DFT results

r2SCAN+rVV10 predicts that a free-standing (100) film of 6 cation layers cut from antipolar orthorhombic (Pbca) HfO2 (indexed on a 10.0 × 5.2 × 5.0 Å cell, with 2 NH3 taken up on each face per 26 Å² cell) (remark: not checked against measurements; sensitive to the arrangement of H; the k-mesh can miss a band edge) has an electron affinity measured from the bulk EC to the mean of the two surface vacuum levels of -0.29 eV.
rev-vdW-DF2 predicts that the band of the rock of CH3 bonded to Si (mixed with the motion of the slab's own bonds; the 3rd highest in wavenumber of 3 such; one mode per cell) at the reacting site before the step O-SiMe3* + AlCl3 → O-AlCl2* + SiMe3Cl (earlier: SiMe3(NMe2) binds at O-H and loses NMe2 as HNMe2) on low-cristobalite SiO2(101) (single-silanol coverage: 4.9 nm⁻²) (cell area 1.6 nm²) (remark: not checked against measurements; less sure, as it couples to atoms that were held) has an absolute IR intensity A per cell (E-field perpendicular to the surface) of 0.0 km/mol.